[r²SCAN] AlIn2Ag6 [C2/c]: plasma frequency ωp = 6.77 eV, root mean square (RMS) electron velocity on the Fermi surface = 10.7 ×10⁵ m/s, ρλ = 12.2 ×10⁻¹⁶ Ω m², smallest intraband plasma frequency = 5.97 eV, ħω_p (max) = 7.38 eV, ρλ product along the best axis = 10.8 ×10⁻¹⁶ Ω m²
[r²SCAN] AlCr4V [P4/mmm]: plasma frequency ωp = 3.52 eV, root mean square (RMS) electron velocity on the Fermi surface = 3.63 ×10⁵ m/s, ρλ = 16.1 ×10⁻¹⁶ Ω m², smallest intraband plasma frequency = 2.63 eV, ħω_p (max) = 3.89 eV, ρλ product along the best axis = 12.7 ×10⁻¹⁶ Ω m²
[r²SCAN] BaPd6Au6 [Immm]: plasma frequency ωp = 4.13 eV, root mean square (RMS) electron velocity on the Fermi surface = 5.10 ×10⁵ m/s, ρλ = 15.9 ×10⁻¹⁶ Ω m², smallest intraband plasma frequency = 3.89 eV, ħω_p (max) = 4.41 eV, ρλ product along the best axis = 13.5 ×10⁻¹⁶ Ω m²
[r²SCAN] Nb2Ni2Ir [P4/mbm]: plasma frequency ωp = 3.47 eV, root mean square (RMS) electron velocity on the Fermi surface = 4.20 ×10⁵ m/s, ρλ = 17.7 ×10⁻¹⁶ Ω m², smallest intraband plasma frequency = 2.96 eV, ħω_p (max) = 4.30 eV, ρλ product along the best axis = 11.2 ×10⁻¹⁶ Ω m²
[r²SCAN] Zn3Pt2Ge2 [P63/mmc]: plasma frequency ωp = 5.49 eV, root mean square (RMS) electron velocity on the Fermi surface = 8.85 ×10⁵ m/s, ρλ = 14.7 ×10⁻¹⁶ Ω m², smallest intraband plasma frequency = 3.91 eV, ħω_p (max) = 6.13 eV, ρλ product along the best axis = 12.0 ×10⁻¹⁶ Ω m²
[r²SCAN] SrCaZn3 [Cmcm]: plasma frequency ωp = 4.41 eV, root mean square (RMS) electron velocity on the Fermi surface = 5.12 ×10⁵ m/s, ρλ = 14.6 ×10⁻¹⁶ Ω m², smallest intraband plasma frequency = 3.65 eV, ħω_p (max) = 5.03 eV, ρλ product along the best axis = 11.5 ×10⁻¹⁶ Ω m²
[r²SCAN] Ir2CaGeSi [I4mm]: plasma frequency ωp = 4.40 eV, root mean square (RMS) electron velocity on the Fermi surface = 7.17 ×10⁵ m/s, ρλ = 18.4 ×10⁻¹⁶ Ω m², smallest intraband plasma frequency = 4.02 eV, ħω_p (max) = 5.08 eV, ρλ product along the best axis = 14.6 ×10⁻¹⁶ Ω m²
[r²SCAN] Ir2Co13 [P-1]: plasma frequency ωp = 5.43 eV, root mean square (RMS) electron velocity on the Fermi surface = 4.30 ×10⁵ m/s, ρλ = 8.56 ×10⁻¹⁶ Ω m², smallest intraband plasma frequency = 5.08 eV, ħω_p (max) = 5.66 eV, ρλ product along the best axis = 8.10 ×10⁻¹⁶ Ω m²